Task: estimate the DD-PBE0 on HSE06 geometries result for Zr on Al's site next to interstitial H in wurtzite AlN (P63mc) (charge -1, spin 1/2, about Cs symmetry, nucleus: N with 3 Al at 1.81 to 1.90 Å and 1 Zr at 2.09 Å, 2.09 Å from the atom with the most spin, mean of 2 alike).
Answer: a_iso(¹⁴N) 2.99 MHz, dipolar hyperfine coupling T of ¹⁴N (A∥ = A_iso + 2T) 1.66 MHz, ¹⁴N quadrupole coupling constant e²qQ/h -0.87 MHz and local spin population from Voronoi analysis 0.044 electrons

Q: What does r²SCAN on HSE06 geometries give for a Be substitutional on B neighboring an interstitial H atom in cubic BN (charge -1, spin 1/2, about C3v symmetry, nucleus: N with 4 B at 1.55 to 1.57 Å, 3.19 Å from the atom with the most spin, mean of 3 alike) (remark: this charge is never the stable one; in a test radical the isotropic part was over 25% off the all-electron value)?
A: The a_iso(¹⁴N) is 7.23 MHz and the dipolar hyperfine coupling T of ¹⁴N (A∥ = A_iso + 2T) is 0.47 MHz.

Q: What does r²SCAN on HSE06 geometries give for an Al substitutional on Ga neighboring a Li substitutional on Ga in hexagonal GaN (charge -1, spin 1/2, about C1 symmetry, nucleus: N with 3 Ga at 1.94 Å, with the most spin) (remark: in a test radical the isotropic part was over 25% off the all-electron value)?
A: The a_iso(¹⁴N) is 50.6 MHz and the dipolar hyperfine coupling T of ¹⁴N (A∥ = A_iso + 2T) is 33.7 MHz.